First-principles data

When the solution-phase equilibrium C$_2$H$_3$O$_2$⁻ + [Ga(C$_2$H$_3$O$_2$)(H$_2$O)$_5$]²⁺ ⇌ [Ga(C$_2$H$_3$O$_2$)$_2$(H$_2$O)$_4$]⁺ + H$_2$O (solvent: water) (ligand, in any protonation state: acetate) is calculated with LC-ωPBE-D3(BJ)/SMD//B3LYP-D4 with no outer waters (remark: the same calculation in ωB97M-V/SMD missed its lab check; the method's mean absolute error on like measurements is 8.8 log units), the log10 of the binding constant at 25 °C is 11.7.
We ran r2SCAN on r2SCAN+rVV10 geometries on an O atom (in C4H8O; bonded to C, and to Si of the surface) of reacted butanal (turned into C5H11O (with CH3 from the slab, on Si)) on SiO$_2$ (amorphous, Si-CH$_3$ coverage 4.1 nm⁻²) (coverage = 0.69/nm2) (remark: one small patch, and a learned potential made the glass; other products may be lower) and found that its Bader charge of O (ground state) is -1.40 e, its Bader charge of O (with the core hole, counting its charge) is -0.79 e and its adsorbate's gain of Bader electrons with the core hole (which overstates the charge transfer) is 0.33.
We ran ωB97X-D3(BJ) on gaseous HfCl4(PMe3)⁻ (doublet, anion of: tetrachloro(trimethylphosphine)hafnium) and found that its largest Cl-Hf-P angle is 158 degrees.
When a hydrogen substitutional on oxygen (H$_{O}$) in bixbyite In$_2$O$_3$ (q = +1, defect density 1×10²⁰ cm⁻³, without phonon-carrier scattering) is calculated with PBEsol (partly with r2SCAN force constants) + T-matrix and Boltzmann transport (remark: the same calculation in r2SCAN missed its lab check on dopants that give free carriers; the defect's scattering is probably a little low; rough, as an atom is too loosely held to be harmonic), the lattice thermal conductivity at 300 K (free paths limited by boundaries to 20 nm) is 3.22 W/(m K), the lattice thermal conductivity at 300 K (free paths limited by boundaries to 100 nm) is 4.92 W/(m K) and the lattice thermal conductivity at 300 K (free paths limited by boundaries to 1000 nm) is 7.79 W/(m K).
We ran binary-encounter-Bethe (BEB) theory on Hartree-Fock orbitals with an ωB97M-V threshold on gaseous CoCl2(NMe3) (name: dichloro(trimethylamine)cobalt) (remark: not checked against measurements; Hartree-Fock's electronic state may differ from DFT's) and found that its electron-impact ionization rate coefficient (Maxwellian electrons, kT = 2 eV) is 3.9e-16 m³/s, its electron-impact ionization rate coefficient (Maxwellian electrons, kT = 3 eV) is 3.3e-15 m³/s, its electron-impact ionization rate coefficient (Maxwellian electrons, kT = 5 eV) is 2.3e-14 m³/s and its electron-impact ionization rate coefficient (Maxwellian electrons, kT = 10 eV) is 1.2e-13 m³/s.
When the reaction Ni(acac)* → Ni(CH3C(O)CC(CH3)O)* + H* on Al/Ni-terminated NiAl(110) (acac: acetylacetonate) is calculated with optB88-vdW//rev-vdW-DF2 (remark: the same calculation in rev-vdW-DF2 missed its lab check; the barrier may be too low, as DFT didn't follow the whole path), the activation barrier from the adsorbed reactant is 1.14 eV.
We ran harmonic transition-state theory on r2SCAN+rVV10//rev-vdW-DF2 on the decomposition of surface-bound BH$_3$ to surface-bound BH$_2$ and H on Mo(110) with 8.0 coadsorbed O atoms per nm² (A = 1.12 nm²) (remark: the same calculation in rev-vdW-DF2 missed its lab check on clean surfaces' barriers) and found that its log10 of the backward rate constant in s⁻¹ (300 °C, per site at unit coverages) is 8.6.
When an O atom (in a molecule with no bond to the surface; bonded to H and C; donating an H bond to O) of intact adsorbed CF3COOH on am-Al$_2$O$_3$ with a surface OH concentration of 7.2 per nm² (coverage = 0.90/nm2) is calculated with r2SCAN+rVV10 (remark: one small patch, and a learned potential made the glass; the surface is metastable, as it has a lower form; at best metastable, as a reacted form is lower), the bond length O-H is 1.12 Å, the bond length O-C is 1.27 Å, the hydrogen-bond length from H to its acceptor (donated to O) is 1.30 Å and the height above the adsorbate-free surface's top heavy atom is 0.8 Å.
When the gas-phase negative-ion formation process LaH + e⁻ → H + La⁻ is calculated with PBE0-D3(BJ)//ωB97X-D3(BJ) (remark: not checked against measurements; an atom's spin-orbit lowering may be too small), the thermochemical threshold energy at 0 K is 2.20 eV.
When the surface reaction NH$_3$_ads → NH$_2$_ads + H_ads on HfN(100), Hf/N termination is calculated with harmonic transition-state theory on rev-vdW-DF2 (remark: this method missed its lab check on barriers; the program warned about an electronic state), the log10 of the forward rate constant in s⁻¹ (200 °C) is 2.7, the log10 of the forward rate constant in s⁻¹ (300 °C) is 4.3, the log10 of the forward rate constant in s⁻¹ (400 °C) is 5.4, the log10 of the backward rate constant in s⁻¹ (300 °C, per site at unit coverages) is 0.3 and the log10 of the reaction probability per collision from the gas (300 °C) is -2.0.
We ran a collision-limit estimate on r2SCAN-D4//PBE0-D3(BJ) on the gas-phase reaction WCl → W + Cl (remark: not checked against measurements; a ground state's spin is unsure) and found that its log10 of an upper bound on the high-pressure rate constant in s⁻¹ (200 °C) is -30.7, its log10 of an upper bound on the high-pressure rate constant in s⁻¹ (300 °C) is -22.8 and its log10 of an upper bound on the high-pressure rate constant in s⁻¹ (400 °C) is -17.3.
We ran r2SCAN+rVV10 on the reaction Hf(NEtMe)4 → C12H31HfN4* + H* (by C-H scission; Hf(NEtMe)4 = tetrakis(ethylmethylamido)hafnium) at a full inhibitor layer of pyridine (bound by pyridine → C5H4N* + ½ H2; 4.7 per nm²) on bare W(110) surface (supercell area of 1.48 nm²) (remark: an unconfirmed saddle; the inhibitors move aside, over an unknown barrier) and found that its reacting C-H distance at the transition state is 1.56 Å, its reacting H-W distance at the transition state is 1.84 Å and its reacting C-W distance at the transition state is 2.47 Å.